PET-OMat-S (machine-learned potential) predicts that HfSnC2 (space group #156) has a C44 of 50.71 GPa, a Hill-averaged Poisson ratio of 0.315, a polycrystalline longitudinal sound velocity of 5.095 km s⁻¹, an aggregate shear-wave velocity VS of 2.646 km s⁻¹ and an elastic Debye temperature θD of 348.4 K.

GGA-PBE predicts that SrHg (space group Pm-3m) has a C44 of 17.35 GPa, a Hill-averaged Poisson ratio of 0.269, a polycrystalline longitudinal sound velocity of 2.549 km s⁻¹, an aggregate shear-wave velocity VS of 1.433 km s⁻¹ and an elastic Debye temperature θD of 148.8 K.

PET-OMat-S+D3(BJ) (machine-learned potential) predicts that InGa5As3Bi3 (space group #156) has a C44 of 19.79 GPa.

MACE-MPA-0 (machine-learned potential) predicts that Cr6RuIrN2 (space group P4/mmm) has a C44 of 90.72 GPa.

SevenNet-0+D3(BJ) (machine-learned potential) predicts that LiBiO3 (space group #148) has a C44 of 14.01 GPa, a Hill-averaged Poisson ratio of 0.347, a polycrystalline longitudinal sound velocity of 3.836 km s⁻¹, an aggregate shear-wave velocity VS of 1.857 km s⁻¹ and an elastic Debye temperature θD of 267.8 K.

PET-OMAD-S (machine-learned potential) gives Ga2Al3P4As (space group #160) a C44 of 35.97 GPa.

Measurements on GeO2 (P42/mnm) find a C44 of 161.5 GPa (rutile structure, 298 K), a Poisson's ratio of 0.256 (rutile, 293 K, Hill average of single-crystal elastic constants, ultrasonic pulse), a longitudinal speed of sound of 8.56 km/s (rutile, 298 K), a transverse speed of sound of 4.9 km/s (rutile, 298 K) and a Debye temperature of 773.3 K (rutile, 293 K, from elastic constants, Hill average of single-crystal elastic constants, ultrasonic pulse). PET-OMAD-S (machine-learned potential) predicts that rutile GeO2 has a C44 of 145.6 GPa, a Hill-averaged Poisson ratio of 0.262, a polycrystalline longitudinal sound velocity of 8.061 km s⁻¹, an aggregate shear-wave velocity VS of 4.577 km s⁻¹ and an elastic Debye temperature θD of 717.4 K.

MACE-MPA-0 (machine-learned potential) predicts that SnGeO4 (space group I-4m2) has a C44 of 57.33 GPa, a Hill-averaged Poisson ratio of 0.317, a polycrystalline longitudinal sound velocity of 6.416 km s⁻¹, an aggregate shear-wave velocity VS of 3.323 km s⁻¹ and an elastic Debye temperature θD of 475.6 K.